First-principles data

At the r²SCAN ΔSCF on r²SCAN+rVV10 geometries level, a surface Al atom (bonded to 3 N, and to Cl of the adsorbate; 2.0 Å below the adsorbate-free surface's top heavy atom) beside reacted SiCl4 (split into Cl3H2NSi (with NH2 from the slab, with no bond to the surface) and Cl (on Al)) on AlN(0001) surface with 3/4 of the topmost Al atoms terminated by NH2 and the remaining 1/4 by NH3 (coverage 1.00 × 10¹⁴ cm⁻²) (remark: its lab check passed, but had no case like this; the slab has an unscreened polarization field; other products may be lower) shows a final-state contribution to the Al 2p3/2 core-level shift relative to the substrate peak of 0.04 eV.